crystal, symmetry, case, theory, result
Ba₂GeBi₅, "I4mm, No. 107", "neutral Bi vacancy (VBi) (12-fold site), simulation box of 32 atoms", DFT-r2SCAN, DOS within ~0.4 eV of EF 0.464 states/eV per atom
BaHgAsF (100) surface, "P4/nmm, No. 129", film thickness 4.4 Å, DFT-r2SCAN, E_vac − E_CBM 3.08 eV